Computed values

intermetallic Ir2CuAl4 (10-11) (R-3m), 10.8 Å slab by HSE (remark: doubtful: it includes the strain energy of another functional's geometry) => surface energy 2.1 J/m²
CoGeTe (001) (Pbca), 11.0 Å slab by GGA-PBEsol => ionization energy 4.9 eV
Ru2PtCuAl2 (Cmmm) by PBEsol+DMFT => theoretical band gap 0.0 eV
CsRbNa2S2 (cesium rubidium sodium sulfide) (P4mm), Na-site Pb (Pb_Na), 1/8 substitution by r2SCAN+rVV10 => substitution energy 3.0 eV
CoPdAu2Sn4 (C2/m), (010) surface, 10.3 Å film by r²SCAN => mean distance to the nearest neighbour 2.617 Å, distance between the film's outermost nuclei 8.372 Å, shortest distance between two atoms 2.509 Å
H2InAsO5 (P-1) by HSE => theoretical widest gap near the Fermi level 4.422 eV, theoretical gap between filled and empty levels 4.422 eV
BaSr5Sn2Te8 (barium strontium tin telluride) (Amm2) by r²SCAN => volume 38 Å³ per atom
Mn2Rh3Sb (manganese rhodium antimonide) (P-3m1) by MACE-MPA-0 (machine-learned potential) => elastic constant C44 42.91 GPa, Poisson's ratio (Hill average) 0.379, longitudinal speed of sound in a polycrystal 5.134 km/s, transverse speed of sound in a polycrystal 2.268 km/s, elastic Debye temperature 307.4 K